First-principles data

zinc-blende carborundum, Sc substitutional on Si, M_tot = 0 μ_B at q = +1, M_tot = 1 μ_B at q = 0 by DD-r2SCAN (remark: the spin is unsure; may be a broken-symmetry spin state; from an extrapolated curve; such values missed their lab check) -> structural relaxation energy of the q = +1 state from the atomic positions of the q = 0 state 0.44 eV, Huang–Rhys factor for lattice relaxation after the charge-state change 0 → +1, evaluated in charge state +1 8.4
low quartz (silicon dioxide), P substitutional on Si complexed with a Si vacancy, M_tot = 0 μ_B at q = -1, M_tot = 1 μ_B at q = -2 by HISS (remark: a lower electronic state was found; one charge is never the lowest (negative U); such values missed their lab check) -> structural relaxation energy of the q = -1 state from the atomic positions of the q = -2 state 4.66 eV
theta-aluminium oxide, N substitutional on O, O site type: 3 × Al at mean 1.79 Å, spin polarization 0 μB at q = +1 and 1 μB at q = 0 by HSE06 (remark: a lower electronic state was found; such values missed their lab check) -> structural relaxation energy of the q = +1 state from the atomic positions of the q = 0 state 2.02 eV, Huang–Rhys factor for lattice relaxation after the charge-state change 0 → +1, evaluated in charge state +1 23, effective mode energy in charge state +1, one-dimensional +1/0 configuration coordinate 83 meV, structural relaxation energy of the q = 0 state from the atomic positions of the q = +1 state 4.53 eV, Huang–Rhys factor for lattice relaxation after the charge-state change +1 → 0, evaluated in charge state 0 99, effective mode energy in charge state 0, one-dimensional +1/0 configuration coordinate 44 meV